DFT results

Q: What does PBE0-D3(BJ) give for the gas-phase reaction Se(NEt2)2 + NH3 → Se(NH2)(NEt2) + HNEt2 (remark: not checked against measurements)?
A: The 298 K reaction enthalpy is 8.9 kJ mol⁻¹ and the molar reaction entropy Δ_rS_m at 298 K and 1 bar is 36 J/(mol K).

Task: estimate the ωB97M(2)//PBE0-D3(BJ) result for the gas-phase reaction Bi(NHMe)3 → BiH(NHMe)2 + HN=CH2 (remark: not checked against measurements).
Answer: 298 K reaction enthalpy 108.2 kJ mol⁻¹

Task: estimate the r2SCAN-D4//ωB97X-D3(BJ) result for the gas-phase protolysis BF3 + HCl → BClF2 + HF.
Answer: ΔH_r(T = 298 K) 66.2 kJ mol⁻¹

Q: What does ωB97M-V//PBE0-D3(BJ) give for the gas-phase reaction Ru(EtCp)Me(CO)2 + SiH4 → Ru(EtCp)H(CO)2 + SiH3Me (remark: not checked against measurements)?
A: The 298 K reaction enthalpy is -70.4 kJ mol⁻¹, the ΔG (298 K, 1 bar) is -77 kJ mol⁻¹, the ΔG (500 K, 1 bar) is -81 kJ mol⁻¹ and the ΔG (700 K, 1 bar) is -84 kJ mol⁻¹.

Q: What does CCSD(T)//PBE0-D3(BJ) give for the gas-phase reaction TiCp(NMe2)3 + H2O → TiCp(NMe2)2(OH) + HNMe2 (remark: not checked against measurements)?
A: The 298 K reaction enthalpy is -42.5 kJ mol⁻¹.

Task: estimate the PW6B95-D3(BJ)//ωB97X-D3(BJ) result for the gas-phase silylation Al(CH3CH(CH3)O)(CH3)2 + Si2H6 → Al(CH3CH(CH3)O)(SiH3)(CH3) + SiH3CH3 (remark: not checked against measurements).
Answer: ΔH_r(T = 298 K) -0.8 kJ mol⁻¹

Task: estimate the PBE0-D3(BJ)//ωB97X-D3(BJ) result for the gas-phase oxidative addition Ru(acac)2(CO) + H2 → RuH2(acac)2(CO) (acac: acetylacetonate) (remark: the same calculation in ωB97M-V missed its lab check on transition metals' reaction enthalpies; a species has a lower, rearranged form).
Answer: ΔH_r(T = 298 K) 25.4 kJ mol⁻¹

Task: estimate the ωB97M-V//ωB97X-D3(BJ) result for the gas-phase conversion of Rh(CH₂CHCH₂)(CO)₂ to Rh(HCOO)(CO)₂ via protonolysis by HCOOH with release of CH₃CHCH₂ (remark: this method missed its lab check on transition metals' reaction enthalpies).
Answer: ΔH_r(T = 298 K) -4.8 kJ mol⁻¹, reaction free energy ΔG at 100 °C and 1 bar -6.4 kJ mol⁻¹, reaction free energy ΔG at 200 °C and 1 bar -7.0 kJ mol⁻¹, reaction free energy ΔG at 300 °C and 1 bar -7.5 kJ mol⁻¹ and reaction free energy ΔG at 400 °C and 1 bar -8.1 kJ mol⁻¹

Q: What does ωB97M(2)//PBE0-D3(BJ) give for the gas-phase reaction RhH(CO)4 → RhH(CO)3 + CO (remark: not checked against measurements)?
A: The ΔH_r(T = 298 K) is 84.8 kJ mol⁻¹.

Q: What does r2SCAN-D4//ωB97X-D3(BJ) give for the gas-phase abstraction Co(tmeda)Cl2 + H → Co(CH3N(CH3)CH2CHN(CH3)CH3)Cl2 + H2 (tmeda: tetramethylethylenediamine) (remark: the same calculation in ωB97M-V missed its lab check on transition metals' reaction enthalpies; spin-contaminated)?
A: The ΔH_r(T = 298 K) is -77.1 kJ mol⁻¹.

Task: estimate the ωB97M-V//ωB97X-D3(BJ) result for the gas-phase abstraction reaction of SiBr₄ with SiH₃ to give SiBr₃ and SiH₃Br.
Answer: ΔH_r(T = 298 K) -17.5 kJ mol⁻¹, reaction free energy ΔG at 100 °C and 1 bar -26.7 kJ mol⁻¹, reaction free energy ΔG at 200 °C and 1 bar -29.3 kJ mol⁻¹, reaction free energy ΔG at 300 °C and 1 bar -31.9 kJ mol⁻¹ and reaction free energy ΔG at 400 °C and 1 bar -34.5 kJ mol⁻¹

Task: estimate the rev-vdW-DF2//PBE0-D3(BJ) result for the gas-phase reaction Ir(MeCp)(chd) → Ir(chd) + MeCp (chd: 1,3-cyclohexadiene) (remark: not checked against measurements).
Answer: ΔH_r(T = 298 K) 485.6 kJ mol⁻¹

Task: estimate the ωB97M-V//PBE0-D3(BJ) result for the gas-phase reaction P(OMe)3 → PH(OMe)2 + HCHO (remark: not checked against measurements).
Answer: 298 K reaction enthalpy 161.3 kJ mol⁻¹, ΔG (298 K, 1 bar) 114 kJ mol⁻¹, ΔG (500 K, 1 bar) 81 kJ mol⁻¹ and ΔG (700 K, 1 bar) 48 kJ mol⁻¹

Q: What does ωB97M-V//PBE0-D3(BJ) give for the gas-phase reaction Zn(vinyl)Cl → ZnHCl + C2H2 (remark: not checked against measurements)?
A: The 298 K reaction enthalpy is 158.5 kJ mol⁻¹, the ΔG (298 K, 1 bar) is 121 kJ mol⁻¹, the ΔG (500 K, 1 bar) is 95 kJ mol⁻¹ and the ΔG (700 K, 1 bar) is 67 kJ mol⁻¹.

Q: What does PBE0-D3(BJ)//ωB97X-D3(BJ) give for the ligand redistribution WF₆(g) + SiH₂I₂(g) → WF₅I(g) + SiH₂FI(g) (remark: not checked against measurements)?
A: The ΔH_r(T = 298 K) is 7.6 kJ mol⁻¹.

Q: What does PW6B95-D3(BJ)//ωB97X-D3(BJ) give for the gas-phase reaction WCl5 + Si(OCH3)(OSiH3)3 → W(OSi(OSiH3)3)Cl4 + CH3Cl (second reactant: a molecular model of a methoxy group; surface modeled: silica) (remark: not checked against measurements; strong spin-orbit coupling is left out)?
A: The ΔH_r(T = 298 K) is -78.2 kJ mol⁻¹.

Q: What does CCSD(T)//PBE0-D3(BJ) give for the gas-phase reaction SiMe3(OEt) + H2O → SiMe2(OH)(OEt) + CH4?
A: The 298 K reaction enthalpy is -114.5 kJ mol⁻¹.

Task: estimate the ωB97M-V//ωB97X-D3(BJ) result for the gas-phase abstraction reaction of SnCl₄ with SiH₃ to give SnCl₃ and SiH₃Cl.
Answer: ΔH_r(T = 298 K) -114.8 kJ mol⁻¹, reaction free energy ΔG at 100 °C and 1 bar -121.7 kJ mol⁻¹, reaction free energy ΔG at 200 °C and 1 bar -123.5 kJ mol⁻¹, reaction free energy ΔG at 300 °C and 1 bar -125.3 kJ mol⁻¹ and reaction free energy ΔG at 400 °C and 1 bar -127.0 kJ mol⁻¹

Task: estimate the optB88-vdW//PBE0-D3(BJ) result for the gas-phase reaction Ti(N(CH3)2)3Cp → Ti(N(CH3)2)2Cp + N(CH3)2 (remark: not checked against measurements).
Answer: ΔH_r(T = 298 K) 294.8 kJ mol⁻¹

Task: estimate the PBE0-D3(BJ) result for the gas-phase reaction SiH3OH → SiH2OH + H (remark: not checked against measurements).
Answer: ΔH_r(T = 298 K) 366.7 kJ mol⁻¹ and ΔrS at 298 K, 1 bar 121 J/(mol K)

Task: estimate the optB88-vdW//PBE0-D3(BJ) result for the gas-phase reaction Al(Me-amd)Cl2 → Al(CH3NC(CH3)NCH2)Cl2 + H (Me-amd: N,N'-dimethylacetamidinate) (remark: not checked against measurements).
Answer: ΔH_r(T = 298 K) 353.0 kJ mol⁻¹

Task: estimate the ωB97M-V//PBE0-D3(BJ) result for the gas-phase reaction SiMe2(NMe2)2 + HF → SiMe2F(NMe2) + HNMe2 (remark: not checked against measurements).
Answer: 298 K reaction enthalpy -93.0 kJ mol⁻¹, ΔG (298 K, 1 bar) -103 kJ mol⁻¹, ΔG (500 K, 1 bar) -111 kJ mol⁻¹ and ΔG (700 K, 1 bar) -118 kJ mol⁻¹

Q: What does r2SCAN-D4//PBE0-D3(BJ) give for the gas-phase reaction HfCpCl3 → HfCpCl2 + Cl (remark: not checked against measurements)?
A: The ΔH_r(T = 298 K) is 487.5 kJ mol⁻¹.

Q: What does PBE0-D3(BJ) give for the gas-phase reaction Al(dmap)(CH3)2 → Al(CH3N(CH3)CH2CH(CH2)O)(CH3) + CH4 (dmap: 1-dimethylamino-2-propoxide) (remark: not checked against measurements)?
A: The ΔH_r(T = 298 K) is 115.1 kJ mol⁻¹ and the ΔrS at 298 K, 1 bar is 125 J/(mol K).

Task: estimate the PW6B95-D3(BJ)//ωB97X-D3(BJ) result for the gas-phase reaction HfCp2Cl2 + Si(OH)3(Si(OH)3) → Hf(Si(OH)3)Cp2Cl + SiCl(OH)3 (second reactant: a molecular model of an oxygen vacancy, which is an Si-Si bond; surface modeled: silica) (remark: not checked against measurements).
Answer: ΔH_r(T = 298 K) 40.4 kJ mol⁻¹

Task: estimate the PBE0-D3(BJ)//ωB97X-D3(BJ) result for the gas-phase abstraction Cu(iPr-amd) + H → Cu(CH3CH(CH3)NC(CH2)NCH(CH3)CH3) + H2 (iPr-amd: N,N'-diisopropylacetamidinate) (remark: the same calculation in ωB97M-V missed its lab check on transition metals' reaction enthalpies).
Answer: ΔH_r(T = 298 K) -27.0 kJ mol⁻¹

Task: estimate the r2SCAN-D4//PBE0-D3(BJ) result for the gas-phase reaction Sc(OEt)3 + H2O → Sc(OH)(OEt)2 + EtOH (remark: not checked against measurements).
Answer: 298 K reaction enthalpy 9.9 kJ mol⁻¹

Task: estimate the PBE0-D3(BJ) result for the gas-phase reaction Y(OiPr)3 + H2O → Y(OH)(OiPr)2 + iPrOH (remark: not checked against measurements).
Answer: 298 K reaction enthalpy 7.8 kJ mol⁻¹ and molar reaction entropy Δ_rS_m at 298 K and 1 bar 22 J/(mol K)

Q: What does ωB97M(2)//PBE0-D3(BJ) give for the gas-phase reaction AlCl2(NEt2) → AlCl2(NHEt) + C2H4 (remark: not checked against measurements)?
A: The 298 K reaction enthalpy is 74.6 kJ mol⁻¹.

Task: estimate the PW6B95-D3(BJ)//ωB97X-D3(BJ) result for the gas-phase oxidative addition Rh(MeCp) + HCl → RhH(MeCp)Cl (remark: the same calculation in ωB97M-V missed its lab check on transition metals' reaction enthalpies).
Answer: ΔH_r(T = 298 K) -192.3 kJ mol⁻¹

Q: What does ωB97M(2)//PBE0-D3(BJ) give for the gas-phase reaction SnH3(NHtBu) → SnH3(NH2) + Me2C=CH2 (remark: not checked against measurements)?
A: The 298 K reaction enthalpy is 65.7 kJ mol⁻¹.

Q: What does r2SCAN+rVV10//PBE0-D3(BJ) give for the gas-phase reaction Al(CH3CH(CH2)CH3)2(MeCp) → Al(CH3CH(CH2)CH3)(MeCp) + CH3CH(CH2)CH3 (remark: not checked against measurements)?
A: The ΔH_r(T = 298 K) is 278.9 kJ mol⁻¹.